Simulation summary

[transition-state theory on ωB97M-V//r2SCAN+rVV10] OH-terminated amorphous Al2O3 (7.2 OH nm⁻²), reaction triazole → C2H2N3* + H* (by N-H scission; triazole = 1,2,4-triazole), 1.11 nm² supercell, gas pressure 10 Pa (remark: r2SCAN+rVV10 missed its lab check on sticking probabilities; includes a surface proton's move; one patch of a glass that a learned potential made; other bonds change too; the product can fall back, so it assumes a further step that takes 1 s; the slab has a lower form; with estimated vibrations): common logarithm of the net per-site reaction rate in s⁻¹ at 150 °C, competition from other reactions ignored = -6.5, common logarithm of the net per-site reaction rate in s⁻¹ at 250 °C, competition from other reactions ignored = -5.5, common logarithm of the net per-site reaction rate in s⁻¹ at 350 °C, competition from other reactions ignored = -6.4, common logarithm of the net per-site reaction rate in s⁻¹ at 450 °C, competition from other reactions ignored = -7.5
[PBE0-D3(BJ)//ωB97X-D3(BJ)] dissociative electron attachment to gas-phase MgF2 yielding F⁻ and MgF (remark: not checked against measurements): thermochemical threshold E_th(0 K) = 2.51 eV
[r2SCAN+rVV10] freestanding (-101)-oriented monoclinic HfO2 (P21/c) thin film with a thickness of 8 cation layers, 35 Å² surface cell, 3 NH3 added to each of the top and bottom faces (remark: not checked against measurements; some molecules are loosely bound and turn easily; sensitive to the arrangement of H): average bond length of NH2 bonded to 2 cations on the surface with the lower vacuum level = 2.29 Å, average Bader charge of NH2 bridging 2 cations on the termination with the lower vacuum level = -0.63 e, average bond length d of NH3 with 1 cation neighbor on the lower-vacuum-level side = 2.41 Å, average Bader charge q(NH3) at sites with 1 nearest-neighbour cation on the face of lower vacuum level = 0.04 e, ⟨d_M–O⟩ for μ_3-O at the lower-E_vac surface = 2.10 Å, mean Bader (AIM) charge per O atom bonded to 3 cations at the face whose vacuum level lies lower = -1.31 e
[dielectric-dependent range-separated hybrid r2SCAN] an adatom of Te on free-standing monolayer 2H-WS2 (remark: a charge is only barely stable; such values missed their lab check): trap level E_t − E_v (0/−1) = 2.86 eV, trap depth E_c − E_t (0/−1) = 0.07 eV, vacuum-referenced (0/-1) charge transition level = -3.57 eV
[r2SCAN+rVV10 on r2SCAN geometries] interstitial Sr in amorphous SiO2, charge q = +2, E_F − E_VBM = E_g/2, mean of the per-cell minimum-energy sites (remark: not checked against measurements; a learned potential made the glass): formation energy with μ_Sr = E(bulk Sr) = -2.79 eV, formation energy with μ_Sr set to the energy of an isolated Sr atom = -4.77 eV
[r2SCAN+rVV10] 180° domain wall on (11-20) in R3c LiTaO3, ferroelectric Y wall, ε_11 = ε_22 = -1% (3 ∥ polar axis): wall thickness 2ξ for a tanh profile = 2.8 Å
[r2SCAN] F at the fcc Rh Σ5 (310)[001] symmetric tilt GB, replacing rhodium 1.5 Å from the grain-boundary plane, one solute atom for every 0.91 nm² (remark: this method missed its lab check; the solute relaxes over 1 Å off that site): solute segregation energy, referenced to a substitutional site in bulk Rh (negative values favour segregation) = -1.24 eV
[PBE0-D3(BJ)] gas-phase reaction SiHMe3 → SiHMe2 + Me: enthalpy of bond dissociation at 298 K = 368.9 kJ mol⁻¹, reaction entropy change at 298 K, 1 bar = 171 J/(mol K)
[B2GP-PLYP-D3(BJ)//ωB97X-D3(BJ)] gas-phase dissociation AsH2(OEt) → AsH(OEt) + H (remark: not checked against measurements): bond strength (BDE, 0 K) = 2.90 eV
[PBEsol on r2SCAN+rVV10 geometries] a shorted capacitor of tetragonal (P4mm) BaTiO3 (001) between Al(001) electrodes, 17 cation planes thick, ending in TiO2, fcc Al strained to fit the film, abrupt single-domain model (remark: the same calculation in HSE06 missed its lab check; carriers spilled into the film in r2SCAN+rVV10, so barriers and fields reflect a pinned band edge, not the interface): electron barrier Φ_e at the interface with negative bound polarization charge = -0.25 eV, electron Schottky barrier height with polarization pointing toward the interface = -0.23 eV, hole SBH at the interface on the tail side of the polarization vector = 2.06 eV, φ_Bp at the interface where P points from the film into the electrode = 2.04 eV
[r2SCAN] InGaZnO4 (amorphous, low density, 4.75 g/cm³), In atom (bonded to 4 O; 3.24 Å from the defect) at interstitial H (charge +1; as a hydroxyl; nearest metals Zn at 2.5 Å, In at 2.6 Å, Zn at 2.6 Å, In at 2.8 Å and In at 3.0 Å) (remark: not checked against measurements; a learned potential made the glass; without the cell's charged background, about 0.2 eV higher per unit of positive charge; with the core hole its sign may differ): initial-state In 1s binding energy relative to the average for indium in the defect-free film = 0.62 eV, initial-state ΔBE(In 1s) vs. the same atom without the defect = 0.18 eV
[r2SCAN on r2SCAN+rVV10 geometries] phosphosilicate glass with one P to eight Si (modelled as Si32P4O74), reaction P-O + HCl → P-Cl + H-O of one molecule with one P-O bond, at one 1.58 Å bond picked for a low product, with the attacked P bonded to 4 O, and the leaving O to 1 P and 1 Si at an angle of 143° to the bond (remark: the same calculation in r2SCAN+rVV10 missed its lab check on reaction energies; the glass is a bond-switching model): reaction energy relative to the gas-phase molecule and the pristine glass (negative = exothermic) = 0.04 eV